Simulation summary

the gas-phase dissociation SO2F → SO2 + F / B2GP-PLYP-D3(BJ)//ωB97X-D3(BJ) (remark: not checked against measurements) / bond dissociation energy at 0 K 1.72 eV